[revPBE] MgAu2C2 (P-3m1): formation energy = 1.19 eV per atom
[DFT-PBE] RbH8AlN4 (P4/n) (remark: doubtful: it includes the strain energy of another functional's geometry): formation energy = -0.63 eV per atom
[DFT-PBE] KLaHf2O6 (Pmm2): formation energy = -3.31 eV per atom
[PET-MAD-S 1.6+D3(BJ) (machine-learned potential)] zinc-blende CuCl (F-43m): formation energy = -0.55 eV per atom [expt.: formation enthalpy = -137.2 kJ/mol]
[MACE-MPA-0+D3(BJ) (machine-learned potential)] Sc3AlO6 (Cm): formation energy = -3.53 eV per atom
[PET-MAD-S 1.6 (machine-learned potential)] SrAlGeH (P3m1): formation energy = -0.60 eV per atom
[DFT-PBEsol] Cd4S3Te (P3m1): formation energy = -0.52 eV per atom
[PET-OMat-S (machine-learned potential)] Cs2AgSbCl6 double perovskite (Fm-3m): formation energy = -1.47 eV per atom
[DFT-PBE] TiPtAl2 (Fm-3m): formation energy = -0.62 eV per atom
[PBE+U] Fe9Ni3O16 (Pmm2): formation energy = -1.56 eV per atom
[DFT-PBEsol] MoWN2 (P3m1): formation energy = -0.42 eV per atom
[rev-vdW-DF2] Zr3Ta3In4 (Amm2) (remark: doubtful: it includes the strain energy of another functional's geometry): formation energy = 0.14 eV per atom
[PET-OMat-S (machine-learned potential)] Ag2GaAlTe4 (I-4): formation energy = -0.33 eV per atom
[PET-OMat-S (machine-learned potential)] Mo3Si3C5 (Cm): formation energy = 0.40 eV per atom
[PBE+D3(BJ)] W3NbS4Te4 (Pm): formation energy = -0.45 eV per atom
[PBE+U] Tm3Gd2Rh4Pd2 (Pbam): formation energy = -0.79 eV per atom
[SevenNet-0 (machine-learned potential)] NaLiTa2O6 (Pmm2): formation energy = -2.68 eV per atom
[PBE+D3(BJ)] MoAsI (Pnma): formation energy = -0.08 eV per atom
[DFT (r2SCAN)] SrV2 (P4332) (remark: not the ground state; doubtful: it includes the strain energy of another functional's geometry): formation energy = 1.09 eV per atom
[WC] Y3LuO6 (R3) (remark: doubtful: it includes the strain energy of another functional's geometry): formation energy = -3.63 eV per atom
[DFT-PBE] VTaC2 (P4/mmm): formation energy = -0.52 eV per atom
[PET-OMAD-S (machine-learned potential)] Al3Si6N11 (P4bm): formation energy = -0.88 eV per atom
[PET-OMat-S (machine-learned potential)] GaYN2 (P-6m2): formation energy = -0.77 eV per atom
[DFT-PBEsol] Pb2HfSnO6 (Pmm2) (remark: doubtful: it includes the strain energy of another functional's geometry): formation energy = -2.13 eV per atom